Simulation summary

## TaS2Cl2 [C2/m]
r2SCAN results
atomic volume: 22.9 Å³ per atom

## Mo3Sc [P3m1, No. 156]
r2SCAN results
modulus of rigidity: 56 GPa
Young modulus: 152 GPa

## Zn2PCl [I-42d, No. 122], (102) surface
r2SCAN results
surface energy per unit area: 0.51 J m⁻²

## GaScGd2O6 [P21/c, No. 14], (010) surface, against: GaN
band alignment (HSE06, as a correction to r2SCAN) results
HSE06 conduction band offset relative to GaN: 2.20 eV
HSE06 valence band offset (hole barrier) from GaN: 0.99 eV
HSE06 limiting barrier height from GaN at the most stable surface: 0.99 eV

## InBeMgCuTe4 [Pc, No. 7]
r2SCAN+rVV10 results
magnetization M: 0.00 Bohr magnetons per atom

## Co4La3Si3BI [Imm2, No. 44]
r2SCAN results
D_calc: 6.20 g/cm³
energy above the lowest-energy combination of other phases: 57 meV per atom
cohesive energy of the solid: 5.04 eV per atom
D(E_F): 0.44 per eV per atom

## ordered BeGe0.5Si0.5N2 [Pmn21, No. 31]
r2SCAN results
D_calc: 4.14 g/cm³
energy above the lowest-energy combination of other phases: 1 meV per atom
cohesive energy of the solid: 5.48 eV per atom

## AsP [Pnma, No. 62]
vdW-DF3-opt2 results
magnetization M: 0.00 Bohr magnetons per atom